| Compound | System | Method | Remark | Result |
|---|---|---|---|---|
| bare InAs(110) | surface In atom (bonded to 3 As, and to F of the adsorbate; 0.4 Å below the adsorbate-free surface's top heavy atom) beside the adsorbed product of the step WF6 → WF5* + F*, coverage 0.64 per nm² | r²SCAN ΔSCF on r²SCAN+rVV10 geometries | its lab check passed, but had no case like this; its calibration, in a metal, may not carry over; the product may have lower forms | core-level In 3d5/2 binding energy (from the vacuum level of the adsorbate-free surface, calibrated to one measured line) 448.95 eV |
| bare Si0.5Ge0.5(100), with buckled dimers (p(2×2)) | In atom (in CH3In; bonded to C, and to Si and Ge of the surface) of reacted InMe3 (split into CH3In (on Ge and Si), CH3 (on Ge) and CH3 (on Si)), coverage 0.82 per nm² | PBEsol ΔSCF on r²SCAN+rVV10 geometries | its lab check passed, but had no case like this; one random arrangement of the alloy; its calibration, in a metal, may not carry over; other products may be lower | core-level In 3d5/2 binding energy (from the vacuum level of the adsorbate-free surface, calibrated to one measured line) 449.21 eV |
| bare bixbyite In2O3(111) | surface In atom (bonded to 5 O, and to F of the adsorbate; 0.8 Å below the adsorbate-free surface's top heavy atom; one of 2 alike) beside reacted XeF2 (split into FXe (on O) and F (on In)), coverage 0.56 per nm² | r²SCAN ΔSCF on r²SCAN+rVV10 geometries | its lab check passed, but had no case like this; its calibration, in a metal, may not carry over; other products may be lower | core-level In 3d5/2 binding energy (from the vacuum level of the adsorbate-free surface, calibrated to one measured line) 449.53 eV |
| clean (111) surface of platinum | In atom (in C2H6In; bonded to 2 C, and to 3 Pt of the surface) of the adsorbed product of the step InMe3 → InMe2* + Me*, 0.94 nm⁻² coverage | PBEsol ΔSCF on r²SCAN+rVV10 geometries | its lab check passed, but had no case like this; the program warned about the relaxation's electronic state; its calibration, in a metal, may not carry over; the product may have lower forms | core-level In 3d5/2 binding energy (from the Fermi level, calibrated to one measured line) 443.35 eV |
| bare InP(110) surface | surface In atom (bonded to 3 P, and to N of the adsorbate; 0.4 Å below the adsorbate-free surface's top heavy atom; one of 2 alike) beside intact adsorbed Hf(NMe2)4, 0.68 nm⁻² coverage | r²SCAN ΔSCF on r²SCAN+rVV10 geometries | its lab check passed, but had no case like this; its calibration, in a metal, may not carry over | core-level In 3d5/2 binding energy (from the vacuum level of the adsorbate-free surface, calibrated to one measured line) 449.15 eV |
| pristine surface of amorphous Al2O3 | In atom (bonded to 2 C, and to O of the surface) of intact adsorbed InMe3, 0.90 nm⁻² coverage | HSE06 ΔSCF on r²SCAN+rVV10 geometries | its lab check passed, but had no case like this; one small patch, and a learned potential made the glass; partly dissociated, with a bond stretched by over 18%; its calibration, in a metal, may not carry over; at best metastable, as a reacted form is lower | core-level In 3d5/2 binding energy (from the vacuum level of the adsorbate-free surface, calibrated to one measured line) 450.97 eV |